Simulation summary

Calculations on substitutional Zr_Hf defect at the (010) 180° domain wall of Pca2_1 HfO2 (with the tetragonal pattern reversed and the polar layers in register, which is locally Pbca, at -2% biaxial strain across the polar axis, charge 0, defect at (0, 0, 0) of the non-polar parent's cell, one defect per 52 Å² of wall) with r²SCAN+rVV10 yield a shortest bond length of Zr at its most favourable position at the domain wall of 2.02 Å, a Bader charge of Zr at its most stable site at the domain wall of 2.69 e, a minimum Zr bond length in the lower-energy domain of 2.01 Å and a Bader charge of Zr in its preferred domain of 2.69 e.

With r²SCAN+rVV10, we obtain for Zr in place of Hf at the 180° domain wall on (100) in polar orthorhombic (Pca21) Hf0.5Zr0.5O2 (with the tetragonal pattern reversed and the polar layers in register, cations ordered in planes that alternate along c, charge 0, defect at (0, 0, 0) of the non-polar parent's cell, one defect per 51 Å² of wall) a shortest bond length of Zr at its most favourable position at the domain wall of 2.03 Å, a Bader charge of Zr at its most stable site at the domain wall of 2.68 e, a minimum Zr bond length in the lower-energy domain of 2.04 Å and a Bader charge of Zr in its preferred domain of 2.69 e.

With r²SCAN+rVV10, we obtain for Zr_Ti at the 90° head-to-tail (101) DW in tetragonal PbTiO3 (charge 0, defect at (0.5, 0.5, 0.5) of the non-polar parent's cell, one defect per 89 Å² of wall) a shortest bond length of Zr at its most favourable position at the domain wall of 2.00 Å, a Bader charge of Zr at its most stable site at the domain wall of 2.64 e, a minimum Zr bond length in the lower-energy domain of 1.95 Å and a Bader charge of Zr in its preferred domain of 2.62 e.